{"compound": "Ti6PtSb (titanium platinum antimonide)", "space_group": "Pm-3", "system": "(110) slab", "method": "DFT (r2SCAN)", "vacuum work function [eV]": 3.32}
{"compound": "Ag2Au2In", "space_group": "C2/c", "method": "DFT (r2SCAN)", "ρ [g/cm^3]": 13.24, "decomposition energy ΔEd (compound minus competing phases) [meV/atom]": 20, "cohesive energy per atom [eV per atom]": 3.13, "density of states at the Fermi level [per eV per atom]": 0.29}
{"compound": "FeAlO3 (iron aluminum oxide)", "space_group": "R-3", "method": "r2SCAN+U", "bulk elastic modulus [GPa]": 233}
{"compound": "Ti5CO2N2", "space_group": "R-3m", "method": "DFT (r2SCAN)", "formation enthalpy [eV per atom]": -2.08}
{"compound": "Ti4SiC2", "space_group": "P63/mmc", "method": "DFT (r2SCAN)", "volume per atom [Å3/atom]": 13.0}
{"compound": "In2Sn3S7 (indium tin sulfide)", "space_group": "P2_1/m", "system": "(102) slab", "method": "DFT (r2SCAN)", "surface formation energy [J m⁻²]": 0.20}
{"compound": "LaPtGe (lanthanum platinum germanide)", "space_group": "I4_1md", "method": "DFT (r2SCAN)", "ρ [g/cm^3]": 9.76, "decomposition energy ΔEd (compound minus competing phases) [meV/atom]": -69, "cohesive energy per atom [eV per atom]": 5.70, "density of states at the Fermi level [per eV per atom]": 0.57}
{"compound": "lithium boron nitride", "space_group": "I4_1/amd", "method": "DFT (r2SCAN)", "total magnetic moment per atom [μB per atom]": 0.00}